Calculated properties

When interstitial B at the Σ3 (112)[1-10] symmetric tilt grain boundary in L12 Al3Sc (preferred interstitial site, areal solute density 1/1.64 nm⁻²) is calculated with DFT (r2SCAN) (remark: not checked against measurements), the solute segregation energy from a bulk interstitial position in Al₃Sc (negative for binding) is -1.20 eV.